| crystal | system | functional | remark | isotropic C-13 hyperfine coupling of the atom with the largest spin density, charge state -1 [MHz] |
|---|---|---|---|---|
| interstitial C near the interface of SiO2 on 4H-SiC(11-20) | 6.3 Å into the 4H-SiC from interface 2, bonded to 1 C + 2 Si at charge +2, bonded to 1 C + 3 Si at charge -2 | HSE06 hybrid DFT | one site in one model; this method missed its lab check | 32.1 |